Calculated properties

Calculations on FeCo6Ga5 (Cmmm) with DFT-r2SCAN yield a mean Bader basin volume (Fe) of 10.6 Å³, a mean Bader basin volume (Co) of 11.9 Å³ and a mean Bader basin volume (Ga) of 11.5 Å³.

With DFT-r2SCAN, we obtain for SrCa8Mg4 (I4/mmm) a mean Bader basin volume (Sr) of 30.1 Å³, a mean Bader basin volume (Ca) of 25.1 Å³ and a mean Bader basin volume (Mg) of 64.0 Å³.

Calculations on MgPt3In2 (P2/m) with DFT-r2SCAN yield a mean Bader basin volume (Mg) of 5.3 Å³, a mean Bader basin volume (Pt) of 22.4 Å³ and a mean Bader basin volume (In) of 14.8 Å³.

Calculations on Ni2InO4 (Fd-3m) with r2SCAN+U yield a mean Bader basin volume (Ni) of 8.2 Å³, a mean Bader basin volume (In) of 14.3 Å³ and a mean Bader basin volume (O) of 11.7 Å³.

Calculations on HfCu4Be (R3m) with DFT-r2SCAN yield a mean Bader basin volume (Hf) of 13.4 Å³, a mean Bader basin volume (Cu) of 14.3 Å³ and a mean Bader basin volume (Be) of 3.7 Å³.

Calculations on Cu2FeGaO4 (P-3m1) with r2SCAN+U yield a mean Bader basin volume (Cu) of 14.4 Å³, a mean Bader basin volume (Fe) of 7.5 Å³, a mean Bader basin volume (Ga) of 7.1 Å³ and a mean Bader basin volume (O) of 11.4 Å³.

With DFT-r2SCAN, we obtain for MoSnSb (Fddd) a mean Bader basin volume (Mo) of 17.0 Å³, a mean Bader basin volume (Sn) of 22.6 Å³ and a mean Bader basin volume (Sb) of 23.9 Å³.

Calculations on Ti2S3 (R-3) with DFT-r2SCAN yield a mean Bader basin volume (Ti) of 9.3 Å³ and a mean Bader basin volume (S) of 23.3 Å³.

Calculations on Sc2TiNbN4 (P2/m) with DFT-r2SCAN yield a mean Bader basin volume (Sc) of 8.5 Å³, a mean Bader basin volume (Ti) of 8.1 Å³, a mean Bader basin volume (Nb) of 10.9 Å³ and a mean Bader basin volume (N) of 12.2 Å³.

With r2SCAN+rVV10, we obtain for Na3AcS3 (R-3) a mean Bader basin volume (Na) of 10.4 Å³, a mean Bader basin volume (Ac) of 25.4 Å³ and a mean Bader basin volume (S) of 42.5 Å³.

Calculations on YbCd3O4 (Cmmm) with DFT-r2SCAN yield a mean Bader basin volume (Yb) of 13.1 Å³, a mean Bader basin volume (Cd) of 14.7 Å³ and a mean Bader basin volume (O) of 12.7 Å³.

With r2SCAN+rVV10, we obtain for Y4Ni3Bi8 (P-4m2) a mean Bader basin volume (Y) of 16.9 Å³, a mean Bader basin volume (Ni) of 15.8 Å³ and a mean Bader basin volume (Bi) of 32.6 Å³.

Calculations on HfIrGa (P-62m) with DFT-r2SCAN yield a mean Bader basin volume (Hf) of 12.9 Å³, a mean Bader basin volume (Ir) of 22.7 Å³ and a mean Bader basin volume (Ga) of 14.3 Å³.

With DFT-r2SCAN, we obtain for TiNb3In2C2 (P3m1) a mean Bader basin volume (Ti) of 10.1 Å³, a mean Bader basin volume (Nb) of 14.5 Å³, a mean Bader basin volume (In) of 23.6 Å³ and a mean Bader basin volume (C) of 11.9 Å³.

With DFT-r2SCAN, we obtain for HoAuGe (P6_3mc) a mean Bader basin volume (Ho) of 16.0 Å³, a mean Bader basin volume (Au) of 25.1 Å³ and a mean Bader basin volume (Ge) of 20.4 Å³.

Calculations on Nb10Si7 (P-31m) with DFT-r2SCAN yield a mean Bader basin volume (Nb) of 14.8 Å³ and a mean Bader basin volume (Si) of 17.7 Å³.